Simulation summary

a Si dangling bond (backed by three Si) near the interface of SiO2 on Si0.75Ge0.25(001) strained to Si, 0.8 Å into the Si0.75Ge0.25 from interface 2, total charge +1, reaction: Si-H + H on an anion → bare Si + H2
functional: r2SCAN
remark: one path at one site in one model; the H2 is bound to the site; the reactants have a lower arrangement; only H's modes are counted; the same calculation in HSE06 missed its lab check
zero-point correction to the forward barrier (with hydrogen): -0.118 eV
zero-point correction to the forward barrier (with deuterium): -0.084 eV
zero-point correction to the reverse barrier (with hydrogen): 0.004 eV
zero-point correction to the reverse barrier (with deuterium): 0.003 eV
zero-point correction to the reaction energy (with hydrogen): -0.122 eV
zero-point correction to the reaction energy (with deuterium): -0.086 eV

Si dangling bond with two Si and one O back bonds near the interface of Si(001) with a HfO2/SiO2 stack, 0.6 Å into the Si from interface 1, the upper (001) face of Si against SiO2, total charge 0, reaction: Si• + NH3 → Si-NH2 + H
functional: r2SCAN
remark: one path at one site in one model; the bonds that change differ from those named; the released atom ends up bonded, not free; may include a change elsewhere in the stack; the products have a lower arrangement; only H's modes are counted; not checked against measurements
zero-point correction to the forward barrier (with hydrogen): -0.225 eV
zero-point correction to the forward barrier (with deuterium): -0.159 eV
zero-point correction to the reverse barrier (with hydrogen): -0.098 eV
zero-point correction to the reverse barrier (with deuterium): -0.069 eV
zero-point correction to the reaction energy (with hydrogen): -0.127 eV
zero-point correction to the reaction energy (with deuterium): -0.090 eV